Calculated properties

With PET-OMat-S (machine-learned potential), we obtain for CaFe6MgO10 (Amm2) (remark: doubtful: the cell and its end members may not have kept one structure) a mixing energy relative to CaFe3O5 and MgFe3O5 in the Cmcm structure of 5.284 meV per atom.